At the DFT-r2SCAN level, the (110) surface plane of Cu₂HgGeSe₃S (Cm) (terminated by Se over Cu and S and, on the other side, terminated by Hg over Se and Cu) shows a mean specific surface energy of 0.43 J/m2 and an average tensile surface stress (τ11 + τ22)/2 of 0.4 N/m.
At the DFT-r2SCAN level, the (100) surface of Ti6Pt7Al16 (Fm-3m) (ending in 4 Al over Ti and, on the other side, ending in 4 Al over Ti4Pt3) shows a mean specific surface energy of 1.98 J/m2 and an average tensile surface stress (τ11 + τ22)/2 of 1.0 N/m.
At the DFT-r2SCAN level, the (101̄1) surface plane of EuCuP (P6₃/mmc) (terminated by Eu over Cu and, on the other side, terminated by Cu over P) shows a mean specific surface energy of 1.15 J/m2 and an average tensile surface stress (τ11 + τ22)/2 of 0.2 N/m.
At the r2SCAN+U level, the (100) surface plane of SrCo₄O₈ (C2/m) (terminated by 2 O over SrCo₂ and, on the other side, terminated by 2 O over 2 Co) shows a mean specific surface energy of 1.16 J/m2, an occupied surface-state energy relative to the VBM of 0.38 eV, an energy separation of unfilled surface states below the conduction-band bottom of 0.65 eV and an average tensile surface stress (τ11 + τ22)/2 of 1.2 N/m.
At the DFT-r2SCAN level, the (011) surface of Sr3Al2Ge2 (Immm) (ending in Sr over Sr and Ge and, on the other side, ending in Sr over Ge) shows a mean specific surface energy of 0.89 J/m2 and an average tensile surface stress (τ11 + τ22)/2 of 0.4 N/m.
At the DFT-r2SCAN level, the (110) surface plane of Ti₃VC₃ (Cmcm) (terminated by half a plane of TiC over TiC and, on the other side, terminated by half a plane of TiC over V) shows a mean specific surface energy of 2.87 J/m2 and an average tensile surface stress (τ11 + τ22)/2 of 1.0 N/m.
At the DFT-r2SCAN level, the (101) surface plane of AgPdAuF₆ (P4₂nm) (terminated by AgF over F and, on the other side, terminated by AuF over F) shows a mean specific surface energy of 0.14 J/m2 and an average tensile surface stress (τ11 + τ22)/2 of 0.3 N/m.
According to DFT-r2SCAN, the (101̄0) surface plane of LuAuSi (P6̄m2) (terminated by half a plane of Lu over Au and, on the other side, terminated by half a plane of Lu over Si) has a mean specific surface energy of 1.69 J/m2 and an average tensile surface stress (τ11 + τ22)/2 of -0.3 N/m.
According to DFT-r2SCAN, the (011) surface plane of sodium lithium carbonate (P1) (terminated by Li over Li₂O and, on the other side, terminated by Na over O) has a mean specific surface energy of 0.67 J/m2, an occupied surface-state energy relative to the VBM of 0.47 eV and an average tensile surface stress (τ11 + τ22)/2 of 0.8 N/m.
At the DFT-r2SCAN level, the (101̄2) surface plane of CaAuSb (P6₃mc) (terminated by half a plane of Au over Sb and 2 Ca and, on the other side, terminated by half a plane of Au over Sb) shows a mean specific surface energy of 0.62 J/m2 and an average tensile surface stress (τ11 + τ22)/2 of 0.5 N/m.
At the DFT-r2SCAN level, the (010) surface plane of MgRh₃ (Imm2) (terminated by 2 Rh over MgRh and, on the other side, terminated by MgRh over 2 Rh) shows a mean specific surface energy of 2.06 J/m2 and an average tensile surface stress (τ11 + τ22)/2 of 2.9 N/m.
According to r2SCAN+rVV10, the (101̄) surface plane of La₄IrSe₂S (P2/m) (terminated by La₂IrSe over La₂SeS and, on the other side, terminated by La₂SeS over La₂IrSe) has a mean specific surface energy of 0.78 J/m2 and an average tensile surface stress (τ11 + τ22)/2 of 1.0 N/m.
At the DFT-r2SCAN level, the (010) surface of MoAl4 (Cm) (ending in Al over 2 Al and, on the other side, ending in Mo over Al) shows a mean specific surface energy of 1.60 J/m2 and an average tensile surface stress (τ11 + τ22)/2 of 1.6 N/m.
At the DFT-r2SCAN level, the (331̄) surface plane of Hf₂S₃ (Cc) (terminated by Hf₂S₃ over Hf₂S₃) shows a mean specific surface energy of 1.10 J/m2 and an average tensile surface stress (τ11 + τ22)/2 of -0.2 N/m.
According to DFT-r2SCAN, the (021) surface plane of CuNiS₂ (Cmc2₁) (terminated by half a plane of S over Cu and, on the other side, terminated by half a plane of S over NiS) has a mean specific surface energy of 0.63 J/m2 and an average tensile surface stress (τ11 + τ22)/2 of 0.6 N/m.
At the r2SCAN+rVV10 level, the (001) surface plane of Ba₈AgN₂ (C2/m) (terminated by Ag over 3 Ba and, on the other side, terminated by 3 Ba over Ba) shows a mean specific surface energy of 0.33 J/m2 and an average tensile surface stress (τ11 + τ22)/2 of 0.0 N/m.